Task: estimate the DFT (r2SCAN) result for TiV2Pd (Ama2).
Answer: N(E$_{F}$) 0.84 per eV per atom

Q: What does DFT (r2SCAN) give for Cu$_{2}$Au$_{8}$Al (C2/m)?
A: The N(E$_{F}$) is 0.27 per eV per atom.

Task: estimate the DFT (r2SCAN) result for Cu$_{4}$Zn$_{2}$Ge (Cmmm).
Answer: N(E$_{F}$) 0.29 per eV per atom

Task: estimate the DFT (r2SCAN) result for SrPdAgSb$_{2}$ (P4/nmm).
Answer: N(E$_{F}$) 0.33 per eV per atom

Task: estimate the r2SCAN+rVV10 result for Ba2In2As2P (C2/m).
Answer: N(E$_{F}$) 0.34 per eV per atom

Q: What does DFT (r2SCAN) give for Fe2Co3Pt3 (Pmmm)?
A: The N(E$_{F}$) is 0.47 per eV per atom.

Task: estimate the DFT (r2SCAN) result for MnNi$_{4}$Cu$_{3}$ (P2/c).
Answer: N(E$_{F}$) 0.77 per eV per atom

Q: What does DFT (r2SCAN) give for Zr$_{3}$Co$_{8}$Cu (R3m)?
A: The N(E$_{F}$) is 0.97 per eV per atom.

Task: estimate the DFT (r2SCAN) result for GdCuGe (P6$_{3}$/mmc).
Answer: N(E$_{F}$) 0.22 per eV per atom

Q: What does r2SCAN+rVV10 give for YAgTe$_{2}$ (Amm2)?
A: The N(E$_{F}$) is 0.18 per eV per atom.

Task: estimate the DFT (r2SCAN) result for La$_{3}$YAu$_{2}$ (Pmc2$_{1}$).
Answer: N(E$_{F}$) 0.84 per eV per atom

Task: estimate the DFT (r2SCAN) result for Ca$_{5}$Pd$_{6}$Sn$_{6}$ (Im$\bar{3}$m).
Answer: N(E$_{F}$) 0.33 per eV per atom

Task: estimate the DFT (r2SCAN) result for BaSrHg4 (P6/mmm).
Answer: N(E$_{F}$) 0.73 per eV per atom

Task: estimate the DFT (r2SCAN) result for Sr$_{2}$Au$_{4}$InGa$_{3}$ (P$\bar{4}$m2).
Answer: N(E$_{F}$) 0.41 per eV per atom

Q: What does DFT (r2SCAN) give for La2Pt4GeAs3 (P-4m2)?
A: The N(E$_{F}$) is 0.37 per eV per atom.

Q: What does DFT (r2SCAN) give for Sc$_{3}$AlO (Pm$\bar{3}$m)?
A: The N(E$_{F}$) is 0.64 per eV per atom.